| Crystal | System | Functional | Remark | Result |
|---|---|---|---|---|
| densified vitreous SiO2 | reaction Si-O + HCl → Si-Cl + H-O of one molecule with one Si-O bond, attack on Si bonded to 4 O, cleaving one typical 1.63 Å bond to O that bridges 2 Si at 124° | PBE0-D3(BJ) on r²SCAN+rVV10 geometries | the glass is a bond-switching model; the attacked bond doesn't fully break | calculated zone-centre energy gap of the cell at the reaction's saddle point 7.01 eV; calculated band gap E_g of the simulation cell (Γ point, product) 7.30 eV |
| amorphous LaAlO3 | reaction Al-O + CH3OH → Al-OCH3 + H-O of one molecule with one Al-O bond, at one 1.81 Å bond picked as typical, with the attacked Al bonded to 4 O, and the leaving O to 2 Al and 2 La at angles of 94°, 97° and 158° to the bond | PBE0-D3(BJ) on r²SCAN+rVV10 geometries | a learned potential made the glass | calculated gamma-point energy gap of the simulation cell before exposure to the molecule 6.00 eV; calculated E_g(Γ) of the cell in the reactant complex 6.12 eV |
| amorphous-phase Nb2O5 | reaction Nb-O + H2 → Nb-H + H-O of one molecule with one Nb-O bond, attack on Nb bonded to 6 O, cleaving one typical 1.86 Å bond to O that bridges 2 Nb at 145° | PBE0-D3(BJ) on r²SCAN+rVV10 geometries | a learned potential made the glass | calculated gamma-point energy gap of the simulation cell before exposure to the molecule 5.09 eV; calculated E_g(Γ) of the cell in the reactant complex 5.10 eV |
| amorphous-phase In2O3 | reaction In-O + H2 → In-H + H-O of one molecule with one In-O bond, at one representative 2.24 Å In–O bond, attacked In coordinated by 6 O, leaving O by 4 In at 97°, 99° and 111° to that bond | PBE0-D3(BJ) on r²SCAN+rVV10 geometries | a learned potential made the glass; reducing the cations instead may be far more favourable | calculated zone-centre energy gap of the cell at the reaction's saddle point 2.75 eV; calculated band gap E_g of the simulation cell (Γ point, product) 2.47 eV |
| amorphous-phase HfO2 | reaction Hf-O + H2S → Hf-SH + H-O of one molecule with one Hf-O bond, at one representative 2.28 Å Hf–O bond, attacked Hf coordinated by 8 O, leaving O by 4 Hf at 90°, 97° and 100° to that bond | PBE0-D3(BJ) on r²SCAN+rVV10 geometries | a learned potential made the glass | calculated gamma-point energy gap of the simulation cell before exposure to the molecule 6.33 eV |
| amorphous-phase SrTiO3 | reaction Sr-O + NH3 → Sr-NH2 + H-O of one molecule with one Sr-O bond, at one 2.5 Å bond picked as typical, with the attacked Sr bonded to 8 O, and the leaving O to 1 Ti and 4 Sr at angles of 87°, 95°, 104° and 105° to the bond | PBE0-D3(BJ) on r²SCAN+rVV10 geometries | a learned potential made the glass; the attacked bond doesn't fully break | calculated zone-centre energy gap of the cell at the reaction's saddle point 5.43 eV; calculated band gap E_g of the simulation cell (Γ point, product) 5.24 eV |